* Ge$_3$Si (R3m, No. 160), (0001) in-plane biaxial strain of +2%, no out-of-plane cell relaxation: AM05 strain energy per atom 9.913 meV per atom, direction-averaged in-plane stress σ$_{ip}$ (positive for tension) 3.387 GPa
* gallium aluminum nitride (Ga$_3$AlN$_4$) (I$\bar{4}$2m, No. 121), biaxial ε$_∥$ = -1.2%, (001) plane: r²SCAN strain energy per atom 2.971 meV per atom, direction-averaged in-plane stress σ$_{ip}$ (positive for tension) -3.464 GPa